Computed values

NbWSi₄ (C2/m), (100) slab, 16.0 Å slab by PET-MAD-S 1.6 (machine-learned potential) -> surface energy 2.03 J/m2
TaWMo₃P₅ (P3m1), B_P defect (site 4 of 5), 1-in-20 replacement by DFT-LDA -> lattice parameter along the a axis 3.190 Å, lattice parameter c 15.92 Å, average distance from the dopant site to its 6 nearest neighbors 2.377 Å, volumetric strain based on volume per atom -1.059 %